Calculated properties

* wurtzite Zn0.67Mg0.33O with Se on 2.08% of the anion sites, stress-free, one quasi-random Zn32Mg16O47Se cell: r²SCAN+rVV10 mean dimensionless internal parameter, u 0.3834
* nitrided SiO2 layer on (11-20)-oriented 4H-SiC, Si atom (bonded to 1 H at 1.78 Å and 4 C at 1.90 to 1.95 Å; bonded to the added H; 6.8 Å into the 4H-SiC from the interface) at interstitial H (charge -1; 6.8 Å into the 4H-SiC from the interface) in a stack: PBEsol ΔSCF on HSE06 geometries (remark: atoms' shifts narrowly missed their lab check; one small model of the interface; the frozen core made Si's shifts 12% too large in test molecules) Si 2p CLS vs. the same atom with the defect absent -0.53 eV, initial-state contribution to the Si 2p core-level shift relative to the same atom without the defect -0.47 eV, Si 2p chemical shift due to final-state effects, relative to the same atom in the defect-free system -0.06 eV